crystal, space group, method, result
Mg3Cu2Ga, Fd-3m, r²SCAN, energy of formation -0.19 eV per atom
Li3Pa3USe8, R-3m, HSE06, calculated band gap 0.00 eV
CaMgPt2, Pmmm, r²SCAN, states at the Fermi level 0.24 per eV per atom
WRh5, Amm2, r²SCAN, width of hyperbolic range 0.00 eV; mean interband ε2 from 800 to 2500 nm 73